| Crystal | Space group | Theory | Polycrystalline shear modulus in the Voigt-Reuss-Hill approximation [GPa] | VRH Young's modulus [GPa] | Elastic stiffness c11 [GPa] | Elastic stiffness c12 [GPa] | Elastic stiffness c13 [GPa] | Elastic stiffness c33 [GPa] |
|---|---|---|---|---|---|---|---|---|
| RbBeP | P63/mmc | PET-OMAD-S (machine-learned potential) | 35.19 | 82.61 | 120.3 | 17.37 | 9.72 | 76.22 |